Calculated properties

thermal ALD of TiAl on Al-terminated γ-TiAl(110) from TiCl4, then Al(CH3CH(CH2)CH3)3 (doses: 10 Pa for 2 s then 100 Pa for 10 s, with 5 s purges) was studied in a mean-field microkinetic model on rev-vdW-DF2 (worse than guessing on published processes) (remark: this model missed its lab check; saturation is unsure, as dense layers rebuild the surface; the cycles deposit an excess of the co-reactant's metal, with solid C favoured; the amount may depend on the film's assumed reach; the co-reactant alone keeps depositing its own metal), where its net Al growth per cycle at 400 °C equals 13 atoms/nm² and its net Ti growth per cycle at 400 °C equals 0.00 atoms/nm².
Within a mean-field microkinetic model on r2SCAN+rVV10//rev-vdW-DF2 (worse than guessing on published processes), thermal ALD of Al3Ta on Al-terminated Al3Ta(110) using Ta(CH3O)5, AlI3 and H2 in sequence (doses: 10 Pa for 2 s then 100 Pa for 10 s then 100 Pa for 10 s, with 5 s purges) (remark: this model missed its lab check; the model has no sink for the precursor's carbon, so any that stays limits growth; saturation is unsure, as dense layers rebuild the surface; no growth of Al3Ta, with solid Al2O3 favoured; that may be false, as this functional puts deposition too far uphill) is found to have a net Al growth per cycle at 400 °C of 0.0051 atoms/nm² and a net Ta growth per cycle at 400 °C of 0.011 atoms/nm².
thermal ALD of RhAl on Al/Rh-terminated RhAl(110) from Rh(Me-amd)(CO)2, then Al(N(CH3)2)3, then H2 (doses: 10 Pa for 2 s then 100 Pa for 10 s then 100 Pa for 10 s, with 5 s purges, Me-amd: N,N'-dimethylacetamidinate) was studied in a mean-field microkinetic model on r2SCAN+rVV10//rev-vdW-DF2 (worse than guessing on published processes) (remark: this model missed its lab check; growth from the precursor alone may be false; the precursor already loosens a ligand as it lands; the model has no sink for the precursor's carbon, so any that stays limits growth; unlimited, CVD-like growth from an endless supply of gas, off the film's composition, with solid C favoured), where its net Al growth per cycle at 400 °C equals 8600 atoms/nm² and its net Rh growth per cycle at 400 °C equals 120000 atoms/nm².
Within a mean-field microkinetic model on optB88-vdW//rev-vdW-DF2 (worse than guessing on published processes), thermal ALD of IrAl on Al/Ir-terminated IrAl(110) from Ir(EtCp)(cod), then AlCl3, then H2 (doses: 10 Pa for 2 s then 100 Pa for 10 s then 100 Pa for 10 s, with 5 s purges, cod: 1,5-cyclooctadiene) (remark: this model missed its lab check; the model has no sink for the precursor's carbon, so any that stays limits growth; no growth of IrAl; that may be false, as this functional puts deposition too far uphill) is found to have a net Al growth per cycle at 100 °C of 0.00 atoms/nm² and a net Ir growth per cycle at 100 °C of 0.00 atoms/nm².
CoAl-on-CoAl(110) thermal ALD (Al/Co-terminated starting surface, Co(CH2CHCH2)(CO)3 pulse, then AlI3 pulse, then H2 pulse) (doses: 10 Pa for 2 s then 100 Pa for 10 s then 100 Pa for 10 s, with 5 s purges) was studied in a mean-field microkinetic model on optB88-vdW//rev-vdW-DF2 (worse than guessing on published processes) (remark: this model missed its lab check; growth from the precursor alone may be false; the model has no sink for the precursor's carbon, so any that stays limits growth; self-limited growth, off the film's composition, with solid Al2O3 favoured; not yet steady), where its net Al growth per cycle at 100 °C equals 0.00 atoms/nm² and its net Co growth per cycle at 100 °C equals 0.35 atoms/nm².
thermal ALD of RuAl on Al-terminated RuAl(100) using Ru(CO)5, AlCl3 and H2 in sequence (doses: 10 Pa for 2 s then 100 Pa for 10 s then 100 Pa for 10 s, with 5 s purges) was studied in a mean-field microkinetic model on optB88-vdW//rev-vdW-DF2 (worse than guessing on published processes) (remark: this model missed its lab check; growth from the precursor alone may be false; the model has no sink for the precursor's carbon, so any that stays limits growth; self-limited growth, off the film's composition, with solid C favoured; not yet steady), where its net Al growth per cycle at 400 °C equals 0.0066 atoms/nm² and its net Ru growth per cycle at 400 °C equals 0.34 atoms/nm².
thermal ALD of Al3Sc on Al/Sc-terminated Al3Sc(111) from Sc(acac)3, then Al(CH3)3 (doses: 10 Pa for 2 s then 100 Pa for 10 s, with 5 s purges, acac: acetylacetonate) was studied in a mean-field microkinetic model on RPBE//rev-vdW-DF2 (worse than guessing on published processes) (remark: this model missed its lab check; the model has no sink for the precursor's carbon, so any that stays limits growth; no growth of Al3Sc, with solid C favoured; that may be false, as this functional puts deposition too far uphill; not yet steady), where its net Al growth per cycle at 200 °C equals 0.00 atoms/nm² and its net Sc growth per cycle at 200 °C equals 0.00 atoms/nm².
Within a mean-field microkinetic model on RPBE//rev-vdW-DF2 (worse than guessing on published processes), Al3Ti-on-Al3Ti(110) thermal ALD (Al termination, Ti(N(CH3)2)4 first, Al(CH3)2Cl second, H2 third) (doses: 10 Pa for 2 s then 100 Pa for 10 s then 100 Pa for 10 s, with 5 s purges) (remark: this model missed its lab check; the model has no sink for the precursor's carbon, so any that stays limits growth; saturation is unsure, as dense layers rebuild the surface; no growth of Al3Ti, with solid TiC favoured; that may be false, as this functional puts deposition too far uphill; the co-reactant alone keeps depositing its own metal) is found to have a net Al growth per cycle at 300 °C of 0.00 atoms/nm² and a net Ti growth per cycle at 300 °C of 0.00 atoms/nm².
Within a mean-field microkinetic model on optB88-vdW//rev-vdW-DF2 (worse than guessing on published processes), NiAl-on-NiAl(110) thermal ALD (Al/Ni-terminated starting surface, Ni(CH2CHCH2)2 pulse, then AlCl3 pulse, then H2 pulse) (doses: 10 Pa for 2 s then 100 Pa for 10 s then 100 Pa for 10 s, with 5 s purges) (remark: this model missed its lab check; growth from the precursor alone may be false; the model has no sink for the precursor's carbon, so any that stays limits growth; self-limited growth, off the film's composition, with solid C favoured; not yet steady) is found to have a net Al growth per cycle at 200 °C of 0.020 atoms/nm² and a net Ni growth per cycle at 200 °C of 0.23 atoms/nm².
Within a mean-field microkinetic model on rev-vdW-DF2 (worse than guessing on published processes), thermal ALD of CuAl2 on Al-terminated θ-CuAl2(001) from [CuI]3, then AlH3(N(CH3)3) (doses: 10 Pa for 2 s then 100 Pa for 10 s, with 5 s purges) (remark: this model missed its lab check; growth from the precursor alone may be false; saturation is unsure, as dense layers rebuild the surface; unlimited, CVD-like growth from an endless supply of gas, off the film's composition; the amount may depend on the film's assumed reach; the co-reactant alone keeps depositing its own metal) is found to have a net Al growth per cycle at 200 °C of 7.5e+06 atoms/nm², a net Cu growth per cycle at 200 °C of 95 atoms/nm², a net Al growth per cycle at 300 °C of 1.2e+07 atoms/nm² and a net Cu growth per cycle at 300 °C of 630 atoms/nm².